Calculated properties

In the lab, Al2Te3 (phase not stated) shows a formation enthalpy of -78 kcal/mol (298 K, combustion microbomb calorimetry). PET-MAD-S 1.6 (machine-learned potential) gives Al₂Te₃ (Cc) a formation energy of -0.57 eV/atom. TPSS gives CoAg2 (P-3m1) (remark: not the ground state; doubtful: it includes the strain energy of another functional's geometry) a formation energy of 0.33 eV/atom. DFT (PBE) predicts that FeZr₆Te₂ (P6̄2m) has a formation energy of -0.54 eV/atom. DFT (PBE) gives ordered Si₀.₅Ge₀.₅C₇ (Imm2) a formation energy of 0.55 eV/atom. DFT (LDA) predicts that HgAuAgSiS₄ (I4̄) has a formation energy of -0.34 eV/atom. DFT (PBE) gives Pb₂GeSe₃ (P3̄m1) (remark: doubtful: it includes the strain energy of another functional's geometry) a formation energy of -0.41 eV/atom. DFT (PBE) gives Pt₆CoSi (P4/mmm) (remark: doubtful: it includes the strain energy of another functional's geometry) a formation energy of -0.15 eV/atom. DFT (PBE) gives AlLiCs₂I₆ (P4/mmm) a formation energy of -1.18 eV/atom. DFT (PBE) predicts that Ru₂PtMn₃Sb₃ (P3m1) (remark: doubtful: it includes the strain energy of another functional's geometry) has a formation energy of -0.07 eV/atom. DFT (PBE) predicts that GaAlNAs (Pm) has a formation energy of -0.39 eV/atom. DFT (PBE) gives Zn₄Mg₃O₇ (R3m) (R3m order with 14% unlike pairs) a formation energy of -1.95 eV/atom. DFT (PBE) predicts that Ta2Cl (C2/m) (remark: doubtful: it includes the strain energy of another functional's geometry) has a formation energy of -0.04 eV/atom.